At the PBEsol level, InGaSeS (space group Ima2) shows a formation energy from the elements of -0.50 eV/atom.

At the rSCAN level, a sheet of In2SeS (remark: doubtful: it includes the strain energy of another functional's geometry) shows a formation energy from the elements of -0.69 eV/atom.

According to HSE06, Sr2Ca2Mg (space group I4/mmm) (remark: doubtful: it includes the strain energy of another functional's geometry) has a formation energy from the elements of -0.01 eV/atom.

According to r2SCAN, ZrAg3NaSeS3 (space group R3m, rhombohedral) has a formation energy from the elements of -0.89 eV/atom.